Computed values

Within r²SCAN, Cl(C) in cubic diamond (C) is found to have a distance from the Cl atom to its nearest neighbour, C (charge +2) of 1.74 Å, a displacement of the Cl atom from the lattice site (charge +2) of 0.15 Å, a distance from the Cl atom to its nearest neighbour, C (charge +1) of 1.74 Å, a displacement of the Cl atom from the lattice site (charge +1) of 0.31 Å, a distance from the Cl atom to its nearest neighbour, C (charge 0) of 1.73 Å and a displacement of the Cl atom from the lattice site (charge 0) of 0.33 Å.
Within HSE06, Cl(N) in Si₂CN₄ (space group Aea2) (Wyckoff 8b site, 1-fold coordinated by C, mean neighbour distance 1.21 Å) is found to have a distance from the Cl atom to its nearest neighbour, C (charge +2) of 1.57 Å, a displacement of the Cl atom from the lattice site (charge +2) of 1.65 Å, a distance from the Cl atom to its nearest neighbour, Si (charge 0) of 2.04 Å and a displacement of the Cl atom from the lattice site (charge 0) of 0.67 Å.
Clᵢ in 4H-SiC (space group P6₃mc) was studied in HSE06, where its distance from the Cl atom to its nearest neighbour, C (charge +1) equals 1.67 Å, its distance from the Cl atom to its nearest neighbour, C (charge 0) equals 1.68 Å and its distance from the Cl atom to its nearest neighbour, C (charge -1) equals 1.69 Å.